1. (0001) face of graphite, one impact of a neutral 14 eV Ar atom, impact at 60° to the surface normal on a slab at 0 K, incoming line at perpendicular distances of 1.42 and 1.17 Å from two uppermost C atoms: r2SCAN molecular dynamics (remark: one trajectory, not a mean) kinetic energy of the atoms that stay (at the run's end, after 197 fs) 2.36 eV, gain in potential energy (at the run's end, after 197 fs) 1.31 eV, energy carried off by the damping that stands for the surrounding solid (at the run's end, after 197 fs) 0.87 eV
2. bare W(100), one impact of a neutral 25 eV He atom, incident along the normal, on a line that passes 1.19 Å from W at the top and 1.11 Å from W 1.5 Å below the top, slab at 0 K: r2SCAN molecular dynamics (remark: one trajectory, not a mean) kinetic energy of the atoms that stay (at the run's end, after 100 fs) 0.82 eV, gain in potential energy (at the run's end, after 100 fs) 0.96 eV, energy carried off by the damping that stands for the surrounding solid (at the run's end, after 100 fs) 0.04 eV
3. clean (111) surface of platinum, one impact of a neutral 6.8 eV Xe atom, impact at 45° to the surface normal on a slab at 0 K, incoming line at perpendicular distances of 1.34 and 1.03 Å from two uppermost Pt atoms: r2SCAN molecular dynamics (remark: one trajectory, not a mean) kinetic energy of the atoms that stay (at the run's end, after 412 fs) 1.32 eV, gain in potential energy (at the run's end, after 412 fs) 0.93 eV, energy carried off by the damping that stands for the surrounding solid (at the run's end, after 412 fs) 1.05 eV
4. Si(100)-(2×1), with one Br on each dimer atom, one impact of a neutral 25 eV Ar atom, incident along the normal, aimed at a point 0.1 Å from the highest Si atom, on a line that passes 0.77 Å from Br 2.1 Å above the top and 0.10 Å from Si at the top, slab at 0 K: r2SCAN molecular dynamics (remark: one trajectory, not a mean) kinetic energy of the atoms that stay (at the run's end, after 570 fs) 4.38 eV, gain in potential energy (at the run's end, after 570 fs) 9.62 eV, energy carried off by the damping that stands for the surrounding solid (at the run's end, after 570 fs) 6.52 eV